First-principles data

Compound	Symmetry	System	Method	Remark	Result	measured
W3VSi8	P2/m	-	LDA	-	mean density of states in a window of roughly ±0.4 eV centred on E_F 0.244 states/eV per atom	-
tetragonal Mn1 Zn3	P4/mmm	-	LDA	-	mean density of states in a window of roughly ±0.4 eV centred on E_F 0.472 states/eV per atom; maximum spin magnetic moment on a single atom 2.577 Bohr magnetons	Mn1 Zn3 (α): ordered moment 2.5 μB (for Mn, neutron diffraction)
rhombohedral Bi3 Fe3 S8	R-3m	-	PBEsol	-	mean density of states in a window of roughly ±0.4 eV centred on E_F 0.686 states/eV per atom; spin polarization near E_F -63.68 %; maximum spin magnetic moment on a single atom 3.476 Bohr magnetons	-
hexagonal Cu1 In2 Sn3	P63/mmc	at the lattice parameters of Au2CuSn3	rev-vdW-DF2	doubtful	mean density of states in a window of roughly ±0.4 eV centred on E_F 0.421 states/eV per atom	-
hexagonal B2 Sb3 Sc1	P-6m2	at the lattice parameters of AlB2Sb3	LDA	-	mean density of states in a window of roughly ±0.4 eV centred on E_F 0.500 states/eV per atom	-
monoclinic Co2 Si2 Ti1 V1	P21/m	-	PBEsol	-	mean density of states in a window of roughly ±0.4 eV centred on E_F 0.788 states/eV per atom	-
trigonal Nb1 S3 Se1 Ti1	P3m1	-	rev-vdW-DF2	-	mean density of states in a window of roughly ±0.4 eV centred on E_F 0.586 states/eV per atom	-
rhombohedral Al10 Mo1 Nb1	R-3	-	TPSS	-	mean density of states in a window of roughly ±0.4 eV centred on E_F 0.223 states/eV per atom	-
Hf3Ti5N8	P2/m	-	PW91	-	mean density of states in a window of roughly ±0.4 eV centred on E_F 0.402 states/eV per atom	-
orthorhombic As6 Bi1 Ni8 Sb1	Fmm2	uniaxial [001] strain of +3%	LDA	-	mean density of states in a window of roughly ±0.4 eV centred on E_F 0.625 states/eV per atom	-
Au2In6Sn	P-3m1	+1.2% biaxial strain in the (0001) plane	PBEsol	doubtful	mean density of states in a window of roughly ±0.4 eV centred on E_F 0.336 states/eV per atom; elastic strain energy 2.242 meV per atom	-
monoclinic C3 Hf1 N3 Ti5	Pm	under +1.5% shear between [001] and [010]	WC	-	mean density of states in a window of roughly ±0.4 eV centred on E_F 0.310 states/eV per atom; elastic strain energy 1.471 meV per atom; shear stress component 3.129 GPa	-
hexagonal N2 Ta1 V1	P-6	-	vdW-DF-cx	-	mean density of states in a window of roughly ±0.4 eV centred on E_F 0.237 states/eV per atom	-
trigonal ordered TiS0.4Se1.6	P-3m1	-	optB88-vdW	-	mean density of states in a window of roughly ±0.4 eV centred on E_F 0.300 states/eV per atom	-
tetragonal Ba3 O7 Ru2	I4/mmm	at the lattice parameters of Sr3Ru2O7	optB88-vdW	-	mean density of states in a window of roughly ±0.4 eV centred on E_F 0.506 states/eV per atom; spin polarization near E_F -15.54 %; maximum spin magnetic moment on a single atom 1.062 Bohr magnetons	-
orthorhombic ordered Ni2Ge0.5Si0.5	Pmmn	-	r2SCAN	-	mean density of states in a window of roughly ±0.4 eV centred on E_F 0.522 states/eV per atom	-
monoclinic Mo2 Re2 S3 Te5	Pm	-	LDA	-	mean density of states in a window of roughly ±0.4 eV centred on E_F 0.202 states/eV per atom	-
TaW2ReS8	Pmm2	-	rev-vdW-DF2	-	mean density of states in a window of roughly ±0.4 eV centred on E_F 0.341 states/eV per atom	-
trigonal C1 Ge1 Pb2	P3m1	4 GPa	PBE	-	mean density of states in a window of roughly ±0.4 eV centred on E_F 0.356 states/eV per atom	-
cubic B1 Fe3 Ga1	Pm-3m	AFM, alternating (111) planes	WC	-	mean density of states in a window of roughly ±0.4 eV centred on E_F 1.044 states/eV per atom; maximum spin magnetic moment on a single atom 1.283 Bohr magnetons	-
orthorhombic Al13 Cd1 Co2	Amm2	-	WC	-	mean density of states in a window of roughly ±0.4 eV centred on E_F 0.433 states/eV per atom	-
GeSi3C3Sn	Pm	+1.5% uniaxial strain along [001], other dimensions held	LDA	-	mean density of states in a window of roughly ±0.4 eV centred on E_F 0.102 states/eV per atom; elastic strain energy 2.965 meV per atom; uniaxial stress (+ tensile, − compressive) 4.614 GPa	-
monoclinic Co1 Ni2 Pt1 Si4	P21/m	-	revPBE	-	mean density of states in a window of roughly ±0.4 eV centred on E_F 0.306 states/eV per atom	-
cubic Ga3 Y1	Pm-3m	-	r2SCAN	-	mean density of states in a window of roughly ±0.4 eV centred on E_F 0.348 states/eV per atom	-
orthorhombic Na9 Sn4	Cmcm	(001) plane strained biaxially by +1%	r2SCAN	-	mean density of states in a window of roughly ±0.4 eV centred on E_F 0.282 states/eV per atom; elastic strain energy 1.007 meV per atom; average in-plane stress (σ_xx + σ_yy)/2 (tensile > 0) 0.567 GPa	-
tetragonal Ir1 Rh1	P4/mmm	-	TPSS	-	mean density of states in a window of roughly ±0.4 eV centred on E_F 1.166 states/eV per atom	-
Mn2OS	R-3m	spins ferromagnetic	r2SCAN	-	mean density of states in a window of roughly ±0.4 eV centred on E_F 0.400 states/eV per atom; spin polarization near E_F 20.64 %; maximum spin magnetic moment on a single atom 4.174 Bohr magnetons	-
monoclinic N3 Ti1 Zr2	P2/m	-	PBE	-	mean density of states in a window of roughly ±0.4 eV centred on E_F 0.402 states/eV per atom	-
Sr3Zr2NbO9	P-3m1	-	PBE	-	mean density of states in a window of roughly ±0.4 eV centred on E_F 0.200 states/eV per atom	-
Ti2CN	Cmmm	-	PBEsol	-	mean density of states in a window of roughly ±0.4 eV centred on E_F 0.307 states/eV per atom	-
tetragonal Al1 Ga1 Mn2 Sn2	P4mm	AFM, alternating (100) planes	PBE	-	mean density of states in a window of roughly ±0.4 eV centred on E_F 0.620 states/eV per atom; maximum spin magnetic moment on a single atom 2.854 Bohr magnetons; energy referenced to the solution from a ferromagnetic initial guess 56.48 meV per Mn atom	-
orthorhombic Ge1 Si1 W1	Ibam	-	PBEsol	-	mean density of states in a window of roughly ±0.4 eV centred on E_F 0.199 states/eV per atom	-